Computed values

| formula | space group | functional | states at the Fermi level [per eV per atom] |
|---|---|---|---|
| Y3Ni2Rh4 | P-1 | r2SCAN | 0.72 |
| BiSnIrO6 | No. 163 | r2SCAN | 0.34 |
| LaRuIn | No. 12 | r2SCAN | 0.63 |
| Ba2La3NpN6 | C2/m | r2SCAN | 0.39 |